transition-state theory on rev-vdW-DF2//r2SCAN+rVV10 gives the reaction C3H9Si* + H2 → C3H10Si + H* at a full inhibitor layer of (diethylamino)trimethylsilane (bound by SiMe3(NEt2) + H* → SiC3H9* + C4H11N; 0.7 per nm²) on methylated amorphous SiO2 with 2.8 × 10¹⁴ Si-CH3/cm² and 1.4 × 10¹⁴ OH/cm² (SiOCH model) (1.45 nm² cell, gas at 10 Pa) (remark: r2SCAN+rVV10 missed its lab check on layers' densities and losses; one patch of a glass that a learned potential made; the slab may have a lower form) a log10 of the net rate per site in s⁻¹, ignoring competing reactions (150 °C) of -27.4, a log10 of the net rate per site in s⁻¹, ignoring competing reactions (250 °C) of -21.7, a log10 of the net rate per site in s⁻¹, ignoring competing reactions (350 °C) of -17.7 and a log10 of the net rate per site in s⁻¹, ignoring competing reactions (450 °C) of -14.9.